DFT results

Task: estimate the HSE06 ΔSCF on r²SCAN geometries result for an O atom (neighbours In at 2.05 Å (which has 4 O), Ga at 2.07 Å (5 O), In at 2.14 Å (5 O), In at 2.40 Å (6 O); 3.67 Å from the defect) at an O vacancy holding two H (charge 0; as two H on metals; the missing O was bonded to 4 In; nearest metals In at 1.9 Å, In at 2.4 Å, In at 2.6 Å, In at 3.5 Å and In at 3.6 Å) in In-Ga-Zn oxide (amorphous, 2:1:1 metal atomic ratio) (remark: not checked against measurements; a learned potential made the glass; includes a lasting rearrangement of the glass).
Answer: O 1s core-level shift (CLS) from the mean O binding energy in the pristine film 0.67 eV

Q: What does r²SCAN+rVV10//rev-vdW-DF2 give for CH3C(CH3)NCHCH* on Si-terminated NiSi2(111) (remark: the same calculation in rev-vdW-DF2 missed its lab check)?
A: The formation energy (gas-phase references: CH4, NH3, H2) is 5.35 eV.

Task: estimate the DFT-r2SCAN result for a suspended (0001)-oriented film, 1.01 nm in thickness, of TaN (tantalum nitride) (No. 187) (7 atomic layers, both faces Ta-terminated) (remark: not checked against measurements; magnetic here, unlike the bulk, perhaps spuriously).
Answer: energy ΔE above the bulk crystal at T = 0 K with Ta metal as the reservoir for atoms in excess of stoichiometry 0.445 eV/atom and 0 K surface excess energy per nominal area with a metallic Ta reservoir for off-stoichiometric atoms 3.34 J m-2

Q: What does r²SCAN ΔSCF give for the Ti–vacancy complex (Ti_Si–V_N) in β-silicon nitride (charge +1, on the N site with 3 Si at 1.73 Å, atom: N with 2 Si at 1.72 to 1.73 Å and 1 Ti at 1.87 Å, 1.9 Å from the defect) (remark: such values missed their lab check)?
A: The N 1s XPS chemical shift vs. the equivalent site in the defect-free crystal is -0.04 eV, the N 1s core-level shift with respect to the site-averaged pristine bulk value is 0.06 eV, the initial-state component of the nitrogen 1s XPS chemical shift, referenced to the same crystallographic site in the defect-free host is 0.46 eV and the screening contribution to the N 1s binding-energy shift with respect to the corresponding site in the pristine crystal is -0.50 eV.

Q: What does r²SCAN+rVV10//rev-vdW-DF2 give for CCCC* → 2 C2* on Ni/Si-terminated NiSi(111) (remark: not checked against measurements)?
A: The reaction energy with each species adsorbed separately is -0.29 eV.

Q: What does PBE0-D3(BJ) give for gaseous S(NH2)2?
A: The dipole moment μ is 3.08 D, the HOMO energy level is -6.58 eV, the calculated frontier orbital energy gap is 6.14 eV, the ZPE is 142.4 kJ/mol, the molar entropy under standard conditions of pressure, 298 K is 270 J/(mol K) and the harmonic frequency of the strongest IR band is 485 cm-1.

Task: estimate the CCSD(T)//ωB97X-D3(BJ) result for the gas-phase ion-pair formation e⁻ + HNO3 → NO3⁻ + H⁺ + e⁻ (parent molecule: nitric acid) (remark: not checked against measurements).
Answer: thermochemical threshold at 0 K 14.01 eV

Task: estimate the LAK + Landauer transport result for the Rh(111)/NbSi2(0001) (fcc/C40) heterointerface (listed from the bottom up, matched at 3:1 surface cells, strained by up to 1.5%, close-packed rows parallel) (remark: the same calculation in r2SCAN missed its lab check on sharp joins of pure metals; an idealized interface).
Answer: specific resistance (resistance × area) 2.91 fΩ m², average electron reflection coefficient, incident from the bottom Rh 90.2 %, mean backscattering probability for electrons from the upper NbSi2 36.4 % and area-normalised Landauer conductance, G/A 0.2174 ×10¹⁵ S/m²